Calculations on the V_O–Mg_Hf pair in monoclinic HfO2 (charge -1, spin 1/2, on the O site with 3 Hf at a mean 2.08 Å, about C1 symmetry, nucleus: O with 3 Hf at 2.08 to 2.21 Å and 1 Mg at 2.33 Å, 4.43 Å from the atom with the most spin) with r2SCAN on HSE06 geometries (remark: in a test radical the isotropic part was over 25% off the all-electron value) yield a ¹⁷O A_iso of -17.1 MHz and an anisotropic ¹⁷O hyperfine coupling constant b (A∥ = a + 2b) of -4.34 MHz.

With r2SCAN on HSE06 geometries, we obtain for Ga on Si's site in α-quartz SiO2 in P3221 (charge 0, spin 1/2, about C1 symmetry, nucleus: O with 1 Si at 1.60 Å and 1 Ga at 1.77 Å, 2.79 Å from the atom with the most spin) (remark: HSE06, which gave the structure, may spread the hole too far; in a test radical the isotropic part was over 25% off the all-electron value) a ¹⁷O A_iso of -13.7 MHz and an anisotropic ¹⁷O hyperfine coupling constant b (A∥ = a + 2b) of -15.0 MHz.